Computed values

FePtNi2 (P4/mmm, No. 123) / rSCAN / V/N: 12.3 Å3/atom